DD-r2SCAN predicts that Ir on Hf's site in monoclinic HfO2 [P21/c] (net spin 1 μB at charge -4 and 0 μB at charge -5, in a metastable form at charge -5) (remark: one charge is never the lowest (negative U); an unsure charge correction; such barriers missed their lab check, and real ones can be far lower) has a classical barrier to electron trapping by the defect in charge state -4, from configuration-coordinate curves of 0.06 eV and a Marcus barrier height for electron trapping at the defect with charge -4 of 0.06 eV.